Calculations on gaseous thd⁻ (singlet, anion of: the neutral radical of the 2,2,6,6-tetramethyl-3,5-heptanedionato ligand) with ωB97X-D3(BJ) yield a net charge on the CH group from Hirshfeld population analysis of -0.18 e.